Computed values

Crystal  Space group  Case  Method  Remark  Result
amorphous In-Zn-O with In:Zn = 1:5  -  O atom (bonded to 1 In and 3 Zn; 3.07 Å from the defect) at an O vacancy (charge 0; the missing O was bonded to 2 In and 2 Zn; nearest metals In at 1.7 Å, Zn at 1.9 Å, Zn at 2.1 Å, In at 2.9 Å and Zn at 3.2 Å)  LAK on r²SCAN geometries  such values missed their lab check; a learned potential made the glass; it may ionize in a larger cell  quadrupole coupling C_Q of ¹⁷O -1.49 MHz
a shorted capacitor of polar (Pca21) Hf0.5Zr0.5O2 (001) between Si-ended CoSi2(001) electrodes  -  8 cation planes thick, ordered alloy, fluorite-type CoSi2 strained to fit the film, abrupt single-domain model, polarization counted from cubic fluorite, with 1/2 F added for each outermost cation at its top interface, polarized away from the top interface  r²SCAN+rVV10  the same calculation in HSE06 missed its lab check; the electrode is strained by up to 5.1%; an electrode reconstructed  electron barrier (interface that the polarization points away from) 1.55 eV; electron barrier (interface that the polarization points toward) 1.56 eV; hole barrier (interface that the polarization points away from) 3.03 eV; hole barrier (interface that the polarization points toward) 3.02 eV
a-InGaZnO (In:Ga:Zn = 5:1:6)  -  Ga atom (bonded to 4 O; 3.88 Å from the defect) at an O vacancy with one H 2.7 Å away (charge -1; as H on metal; the missing O was bonded to 2 In and 2 Zn; the metals nearest to the vacant site are In at 1.7 Å, Zn at 1.9 Å, In at 2.0 Å, Zn at 2.7 Å and Ga at 3.6 Å)  LAK on r²SCAN geometries  such values missed their lab check; a learned potential made the glass; it may ionize in a larger cell; metals trap two of the electrons, and in HSE06 such forms are almost never as stable as charge +1  quadrupole coupling C_Q of ⁷¹Ga 7.4 MHz
SiO2 (amorphous, dried, strained and exposed Si, free OH: 1.4/nm²)  -  C atom (bonded to H, 2 C and Mg; C-C 1.37 to 1.48 Å, C-Mg 2.34 Å) of intact adsorbed MgCp2, θ = 0.69 nm⁻²  r²SCAN ΔSCF on r²SCAN+rVV10 geometries  its lab check passed, but had no case like this; one small patch, and a learned potential made the glass; the surface is metastable, as it has a lower form; partly dissociated, with a bond stretched by over 18%; at best metastable, as a reacted form is lower; less sure, as electrons probably drifted into a level that the hole pulls down  core-level C 1s binding energy (from the vacuum level of the adsorbate-free surface, calibrated to one measured line) 290.77 eV
H2PO4⁻-mediated Si–N bond breaking in the Si(OH)2F-NHSiH3 cluster model of silicon nitride in water  -  explicit solvation by 3 further H2O, 1 mol dm⁻³ etchant, by an associative mechanism  ωB97M-V/C-PCM//B3LYP-D4  this method missed its lab check  Gibbs energy of the product complex relative to the separated reactants (25 °C) -33.2 kJ/mol
InGaZnO4 (amorphous)  -  Zn atom (bonded to 4 O; 3.27 Å from the defect) at an O vacancy with one H 2.2 Å away (charge -1; as H on metal; the missing O was bonded to 1 Ga and 2 Zn; the metals nearest to the vacant site are Zn at 1.6 Å, Ga at 1.7 Å, Zn at 1.7 Å, Zn at 2.7 Å and Zn at 3.3 Å)  r2SCAN  such values missed their lab check; a learned potential made the glass; it may ionize in a larger cell; metals trap two of the electrons, and in HSE06 such forms are almost never as stable as charge +1; the sign means little, as η is near 1  quadrupole coupling C_Q of ⁶⁷Zn 12.1 MHz; field-gradient asymmetry η 0.92
perovskite-type KTaO3  -  film orientation: (111), biaxial strain: -2%, SG: R-3m  DD-PBE0 on r²SCAN+rVV10 geometries  not checked against measurements  computed band gap 3.78 eV
H interstitial near the amorphous HfO2/amorphous In2O3 interface  -  0.6 Å inside a-In2O3 from interface 1, coordinated by 1 O (q = +1) or by 2 Hf and 1 In (q = -1)  HISS  one site in one model; one charge is only metastable; its depth differs with its charge; the same calculation in HSE06 missed its lab check  transition level above valence band of amorphous In2O3 (+1/0) 6.15 eV; transition level above valence band of amorphous In2O3 (+1/-1) 3.73 eV
ferroelectric orthorhombic HfO2  -  complex formed by C replacing O and F replacing O, charge +2, spin 1/2, on the O site with 3 Hf at a mean 2.10 Å and the O site with 3 Hf at a mean 2.10 Å, about C1 symmetry, nucleus: F with 3 Hf at 2.15 to 2.43 Å, part of the defect, 2.76 Å from the atom with the most spin  HSE06  the electron may be partly the host's own  net spin on the atom (in its Voronoi cell) 0.018 electrons; net s spin on the atom (in its PAW sphere) 0.001 electrons; net p spin on the atom (in its PAW sphere) 0.007 electrons
4H-SiC  P63mc  interstitial Si, 4H polytype, charge +1, spin 1/2, about C1 symmetry, nucleus: C with 5 Si at 1.84 to 2.05 Å, 2.02 Å from the atom with the most spin  HSE06  this charge is never the stable one; probably depends on the cell's size; sensitive to the k-mesh  isotropic ¹³C hyperfine coupling a 65.3 MHz; axial ¹³C hyperfine coupling b (A∥ = a + 2b) -0.83 MHz; net spin on the atom (in its Voronoi cell) 0.016 electrons; net s spin on the atom (in its PAW sphere) 0.008 electrons; net p spin on the atom (in its PAW sphere) -0.002 electrons
α-Al2O3  R-3c  interstitial Pt, charge +4, atom: O with 4 Al at 1.92 to 2.15 Å and 1 Pt at 1.98 Å, 2.0 Å from the defect  HSE06 ΔSCF on r²SCAN geometries  such values missed their lab check; metastable, as the same atoms form a lower defect  core-level O 1s binding-energy shift (relative to the perfect crystal) 2.85 eV
reaction 1/3 AlH3(N(CH3)3)(g) + 1/2 [RhCl(CO)2]2(g) → Rh(s) + 1/3 AlCl3(g) + 1/3 N(CH3)3(g) + 2 CO(g) + 1/2 H2(g)  -  -  RPBE//rev-vdW-DF2  this method missed its lab check, putting depositions too far uphill  electronic reaction energy 0.67 eV; reaction free energy with each gas at 1 bar (200 °C) -0.99 eV; reaction free energy with each gas at 1 bar (300 °C) -1.30 eV; reaction free energy with each gas at 1 bar (400 °C) -1.61 eV
amorphous Ga-Zn oxide (Ga:Zn = 5:1)  -  Ga atom (bonded to 4 O; to 5 O without the defect; 3.47 Å from the defect) at two interstitial H from a split H2 (charge 0; as one H on metal and a hydroxyl; the metals nearest to either H are Ga at 1.6 Å, Ga at 2.4 Å, Ga at 2.5 Å, Zn at 2.8 Å and Ga at 3.0 Å)  r2SCAN  such values missed their lab check; a learned potential made the glass  quadrupole coupling C_Q of ⁷¹Ga 16.4 MHz; field-gradient asymmetry η 0.41
Si3Ge in the P-4m2 structure with 6.25% substitution of Ge by Tl (7.5×10²⁰ cm⁻³)  -  atomically ordered alloy, neutral dopants on a regular lattice, r2SCAN cell of the dopant-free crystal, SOC off  LAK on r²SCAN geometries  the same calculation in HSE06 missed its lab check  optical effective mass along c (undoped host with as many holes in rigid bands) 0.359 m_e; optical effective mass perpendicular to c (undoped host with as many holes in rigid bands) 0.358 m_e
Mo3Si  #223  freestanding 1.12-nm-thick (110)-oriented thin film, 13 atomic layers, Si-terminated on both sides, T = 300 K, transport along [001], projected onto atomic spheres  r2SCAN  -  share of the ballistic conductance (layer 7 from the top, Mo) 11.6 %
Ca-substituted ZnO in the layered hexagonal phase, kept flat, with Ca at 8.33% cation-site occupancy  -  wz (0001) in-plane lattice, ε_∥ = +2%, 1 SQS, Zn44Ca4O48  PBEsol  not checked against measurements  lattice constant a 3.338 Å; lattice constant c 4.743 Å